Computed values

At the revPBE level, HfCoSi (F-43m, No. 216) (ε_biax = -2.25% in the (110) plane) shows a density of electronic states g(E) within roughly 0.2 eV on either side of the Fermi level of 1.433 states/eV per atom, a mean Fermi velocity ⟨vF⟩ of 1.744 10⁵ m/s, a spin polarization around the Fermi energy of -21.40 % and a highest spin magnetic moment among all atomic sites of 0.320 μB. According to DFT (LDA), HfPtSSe3 (P3m1, No. 156) has a density of electronic states g(E) within roughly 0.2 eV on either side of the Fermi level of 0.138 states/eV per atom. At the TPSS level, TaNbS4 (P-6m2, No. 187) (ε_biax = +2.4% in the (0001) plane) shows a density of electronic states g(E) within roughly 0.2 eV on either side of the Fermi level of 0.914 states/eV per atom. According to DFT (LDA), CoPd3Ge2Si2 (Pm, No. 6) has a density of electronic states g(E) within roughly 0.2 eV on either side of the Fermi level of 0.288 states/eV per atom. According to LDA+U, Ba2FeTaO6 (P4/mmm, No. 123) (-4.5% axial strain in the [110] direction) (remark: not the ground state) has a density of electronic states g(E) within roughly 0.2 eV on either side of the Fermi level of 0.086 states/eV per atom, a spin polarization around the Fermi energy of -44.80 % and a highest spin magnetic moment among all atomic sites of 4.130 μB. At the DFT (PBEsol) level, BaGdSi4 (Immm, No. 71) (+2% biaxial strain parallel to (010), zero out-of-plane strain) shows a density of electronic states g(E) within roughly 0.2 eV on either side of the Fermi level of 0.542 states/eV per atom, a spin polarization around the Fermi energy of -20.79 %, a highest spin magnetic moment among all atomic sites of 6.739 μB, a strain energy of 8.800 meV per atom and a ⟨σ∥⟩ (tension positive) of 3.102 GPa. At the DFT (LDA) level, TiTaGe4 (F222) (+1% biaxial strain in the (100) plane) shows a density of electronic states g(E) within roughly 0.2 eV on either side of the Fermi level of 0.362 states/eV per atom. At the DFT (r2SCAN) level, Y2AlAs3 (P-6m2, No. 187) shows a density of electronic states g(E) within roughly 0.2 eV on either side of the Fermi level of 0.170 states/eV per atom. At the DFT (PBE) level, Nd2PdO4 (I4/mmm, No. 139) (remark: doubtful) shows a density of electronic states g(E) within roughly 0.2 eV on either side of the Fermi level of 0.484 states/eV per atom and a spin polarization around the Fermi energy of 36.05 %. At the revTPSS level, Cd4STe3 (Pm) (remark: doubtful) shows a density of electronic states g(E) within roughly 0.2 eV on either side of the Fermi level of 0.018 states/eV per atom. At the DFT (PBE) level, WVC2 (Pmm2, No. 25) (ε_biax = +2% in the (001) plane) shows a density of electronic states g(E) within roughly 0.2 eV on either side of the Fermi level of 0.739 states/eV per atom and a mean Fermi velocity ⟨vF⟩ of 3.035 10⁵ m/s. At the DFT (PBE) level, HfZr3Si4 (Pmm2, No. 25) (lattice parameters set to HfTi3Si4 values) shows a density of electronic states g(E) within roughly 0.2 eV on either side of the Fermi level of 0.397 states/eV per atom.